Calculated properties

Formula; Case; Functional; Remark; Arrhenius parameter Ea of molecular desorption at 250 °C [eV]; log10(ν_des / s⁻¹) for desorption of the intact molecule at 250 °C; log10 of the molecular desorption rate constant in s⁻¹ at 150 °C; log10 of the molecular desorption rate constant in s⁻¹ at 250 °C; log10 of the molecular desorption rate constant in s⁻¹ at 350 °C; log10 of the molecular desorption rate constant in s⁻¹ at 450 °C
methylated amorphous SiO2 (a model of SiOCH), with 2.8 Si-CH3 and 1.4 OH per nm²; bis(cyclopentadienyl)dihydridomolybdenum adsorbed, 1.45 nm² cell; transition-state theory on r2SCAN+rVV10; "not checked against measurements; one patch of a glass that a learned potential made; the slab may have a lower form"; 0.76; 17.2; 8.1; 9.9; 11.0; 11.8